HfWTi₂Si₄ (Pmm2) by HISS -> calculated band-gap energy 0.00 eV
SrSi2-type BaSi₂, +2.4% biaxial strain in the (001) plane by GW (G0W0 from r2SCAN) (remark: doubtful) -> calculated band-gap energy 0.28 eV; vs experiment: unstrained BaSi2 (phase not stated): band gap = 1.3 eV (indirect, approximate)